Within LDA, CoSi2 on Si, type A, Pt first, 1/3 P in plane 2, doped to 3 × 10²⁰ cm⁻³ is found to have an electron injection barrier of -0.0894 eV, an interface separation work (W_sep) of 2.63 J m-2, a depth of the Fermi level EF inside the slab's energy bands of 0.089 eV and a log10 of the p-type contact resistance-area product of -8.42 Ω cm².
the Al contact to H-passivated Si(110) was studied in LDA, where its electron injection barrier equals 0.441 eV, its midgap state density (log10) equals 14.17 per eV and cm² and its interface separation work (W_sep) equals 0.376 J m-2.
NiSi₂/Si (type A, 1/3 B in plane 0, doping 2.5 × 10²⁰ cm⁻³) was studied in PBE, where its electron injection barrier equals 0.469 eV, its interface separation work (W_sep) equals 2.38 J m-2, its depth of the Fermi level EF inside the slab's energy bands equals 0.00 eV and its log10 of the p-type contact resistance-area product equals -8.99 Ω cm².
Within PBE, the Ca/InP(110) interface with an interlayer of 2 atomic layers of MgS is found to have an electron injection barrier of 0.159 eV, a midgap state density (log10) of 13.13 per eV and cm² and an interface separation work (W_sep) of 1.09 J m-2.
Within LDA, the Ca/GaP(110) interface with an interlayer of 3 atomic layers of BeTe is found to have an electron injection barrier of 1.03 eV, a midgap state density (log10) of 13.19 per eV and cm², an interface separation work (W_sep) of 1.57 J m-2 and a FLP factor S of 0.32.
Y₃Si₅ on silicon doped at 2.5 × 10²⁰ cm⁻³ with germanium occupying 3/3 of the sites in plane 1 was studied in r2SCAN, where its electron injection barrier equals 0.000238 eV, its depth of the Fermi level EF inside the slab's energy bands equals 0.00 eV, its log10 of ρc for the n-type contact equals -9.33 Ω cm² and its log10 of the p-type contact resistance-area product equals -7.87 Ω cm².
Within r2SCAN, the junction between rhodium and the (110) face of GaP is found to have an electron injection barrier of 1.51 eV.
Within r2SCAN, La on 2-plane MgS on InP(110) is found to have an electron injection barrier of 1.02 eV.
La on H on 2-plane AlP on GaP(110) was studied in r2SCAN, where its electron injection barrier equals 1.04 eV.
SrIrO3 on AO-ended BaZrO3 at −1.5% strain, with Sr and Ti in its skin was studied in PBEsol, where its electron injection barrier equals 1.84 eV and its interface separation work (W_sep) equals 3.41 J m-2.
Within r2SCAN, Al on P on 2-plane ZnS on Si(110) is found to have an electron injection barrier of 0.789 eV.
Ti/ZnS(3 ML)/Si(110) was studied in PBE, where its electron injection barrier equals 0.880 eV, its interface separation work (W_sep) equals 0.807 J m-2 and its FLP factor S equals 0.18.
Within r2SCAN, the Pt/GaAs(110) interface with an interlayer of 3 atomic layers of Si is found to have an electron injection barrier of 0.730 eV.
Ir on Si(110) was studied in LDA, where its electron injection barrier equals 0.795 eV, its interface separation work (W_sep) equals 6.91 J m-2 and its FLP factor S equals 0.097. Experiment gives Ir on Si a Schottky barrier for electrons of 0.77 eV (300 K, n-type; average where reported values spread).
the Ti/GaP(110) interface with an interlayer of 1 atomic layers of AlP was studied in LDA, where its electron injection barrier equals 1.60 eV, its midgap state density (log10) equals 14.41 per eV and cm² and its interface separation work (W_sep) equals 3.82 J m-2.